| compound | symmetry | case | functional | result |
|---|---|---|---|---|
| Pt5S8Se2 | P-3m1 | +1% uniaxial strain along [1-100] | rev-vdW-DF2 | mean atomic volume 19 Å³/atom |
| vanadium germanide V5Ge | Cmmm | +1.5% biaxial strain in the (100) plane | r2SCAN meta-GGA | mean atomic volume 14 Å³/atom |
| Ga2Al2B3As7 | R3m | +1.5% biaxial strain in the (0001) plane | HSE06 hybrid DFT | mean atomic volume 19 Å³/atom |
| TePCl | P3m1 | on the lattice of TeAsCl | DD-PBE0 | computed band gap 1.2 eV |
| OBr2 | I41/amd | at 0.5 GPa | rev-vdW-DF2 | near-Fermi-level density of states (DOS, window half-width ≈ 0.4 eV) 0.495 states/eV per atom |
| manganese aluminum germanide MnAl2Ge | Cmcm | +3% biaxial strain in the (010) plane | r2SCAN meta-GGA | near-Fermi-level density of states (DOS, window half-width ≈ 0.2 eV) 0.432 states/eV per atom; spin polarization near EF -57.22 %; maximum site-projected spin moment 0.670 μB |
| ordered Sn0.5Ge0.5Se | Pmn21 | +1% uniaxial strain along [100] | r2SCAN meta-GGA | hole conductivity effective mass (directional harmonic mean) 0.275 m_e |
| Rb3RhO4 | I4/mmm | -2% uniaxial strain along [100] | PBEsol+DMFT | computed band gap 0.0 eV |